Q: What does HSE06 + SOC give for AlN/Al0.0625Ga0.9375N on Al0.0625Ga0.9375N(0001) (remark: this method failed a lab check: barrier for holes)?
A: The valence band offset E_v(AlN) − E_v(Al₀.₀₆₂₅Ga₀.₉₃₇₅N) is -0.467 eV.